r2SCAN run on copper(II) selenide (CuSe) (F-43m), (311) surface plane finished: γ_surf = 0.47 J m⁻²
r2SCAN with spin-orbit coupling, self-consistent run on BrGdS (Pmmn) finished: magnetic anisotropy constant K (r²SCAN, self-consistent) = 0.17 MJ/m³, E_MCA per magnetic atom (self-consistent r2SCAN+SOC) = 0.093 meV
r2SCAN+rVV10 run on In2LiNbO6 (R3) finished: crystal density = 5.98 g/cm³, cohesion energy = 5.38 eV per atom
r2SCAN run on Si: the Si(001) surface with 2 B, 1 Si and 3 H added, structure 2eefa8 finished: relative energy (starting structure = 0) = -7.67 eV
r2SCAN run on Ba2Cu12La5 (P6/mmm) finished: ΔHf = -0.16 eV per atom
VASP (PBEsol with hybrid band edges) run on 400 °C-annealed InAs with a GaAs content of 47% and zinc doping of 10^16.1 cm⁻³ (growth conditions: 500 °C, anion share 0.2, 10^−1 bar hydrogen) finished: log₁₀ of the hole density in cm⁻³ = 16.10, acceptor ionization energy = 0.0190 eV, log₁₀ of the solubility C_sol in cm⁻³ = 18.79, supersaturation (μ − μ_sat) = -0.703 eV
r2SCAN run on BaPt2Th (Pmmn), (001) surface plane finished: γ_surf = 0.24 J m⁻²
r2SCAN run on As6K3Mo4W2 (I4/mmm) finished: magnetic moment per atom = 0.00 μB/atom
PBE run on SnY3 (Pm-3m) finished: magnetic moment per atom = 0.00 μB/atom
r2SCAN+rVV10 run on ZrP (Fm-3m), (100) surface finished: γ_surf = 1.00 J m⁻²
HSE06 run on I5Rb (Cc) finished: calculated minimum direct energy gap = 2.15 eV
RPBE run on CuLaRhSn2 (P4/nmm), (101) surface plane finished: RPBE-calculated hydrogen adsorption energy ΔE_H* = -0.13 eV
r2SCAN run on LaSm3Bi8O18 (P1) finished: ΔHf = -2.08 eV per atom
r2SCAN run on BaLaPt2 (Pmmn) finished: ΔHf = -1.07 eV per atom
r2SCAN+rVV10 run on BeCaPt (P2_1/c) finished: magnetic moment per atom = 0.00 μB/atom
r2SCAN run on elpasolite F6NaRb2Y (Fm-3m) finished: crystal density = 3.83 g/cm³, cohesion energy = 4.78 eV per atom
HSE06 run on Ca2(PF6)2ClF (P-1) finished: ΔHf = -3.07 eV per atom
r2SCAN+rVV10 run on BaP3 (C2/m) finished: magnetic moment per atom = 0.00 μB/atom
Our DFT code (r2SCAN) run on GaSb with 40% AlSb, doped with 10^19.1 cm⁻³ Be, grown at 700 °C with anion share 1 and 10^−3 bar of hydrogen, annealed at 350 °C finished: log₁₀ of the hole density in cm⁻³ = 19.10, acceptor ionization energy = 0.0177 eV, log₁₀ of the solubility C_sol in cm⁻³ = 20.50, supersaturation (μ − μ_sat) = -0.643 eV
Our DFT code (PBE) run on cation-initiated AlInP2 on GaAs under +0% strain (remark: positive if it keeps its carrier in the second material) finished: valence band offset = 0.561 eV, offset between the conduction band minima = 0.652 eV
r2SCAN+rVV10 run on Ce2CsN3 (P-3m1) finished: ΔHf = -1.29 eV per atom
the study of a defect (r2SCAN, against HSE06's band edges) run on LaN5Th3 (R3m), H at an interstitial site finished: ΔHf of the defect at EF = E_VBM + Eg/2 in its most favorable growth limit = 0.63 eV
PBE run on SiW (P4/nmm) finished: crystal density = 12.35 g/cm³, energy relative to the most stable decomposition products = -4 meV atom⁻¹, cohesion energy = 6.73 eV per atom, DOS at EF = 0.21 per eV per atom
PBE run on B2IrRh (P-6m2) finished: magnetic moment per atom = 0.00 μB/atom
r2SCAN run on BaZrMo2S6 (P-6) finished: V/N = 23.3 Å³ per atom
r2SCAN run on CaPtSi (I4_1md) finished: ΔHf = -1.05 eV per atom
r2SCAN+rVV10 run on CsHf3Sb4Sn (P6/mmm) finished: crystal density = 7.76 g/cm³, energy relative to the most stable decomposition products = 192 meV atom⁻¹, cohesion energy = 4.34 eV per atom, DOS at EF = 0.59 per eV per atom
r2SCAN run on CoO2Rb (I-42d) finished: V/N = 15.9 Å³ per atom
a fit to the RPA's screening (on r2SCAN's bands) run on BaBi2Mg2 (P-3m1) finished: range-separation parameter = 1.09 Å⁻¹
r2SCAN+rVV10 run on WTc6Pt (Fm-3m) finished: magnetic moment per atom = 0.00 μB/atom
r2SCAN run on CaO6SrTi2 (Pmc2_1) finished: magnetic moment per atom = 0.00 μB/atom
r2SCAN run on CuMg2Sb2 (I-42d) finished: crystal density = 5.28 g/cm³, cohesion energy = 2.79 eV per atom, DOS at EF = 0.422 per eV per atom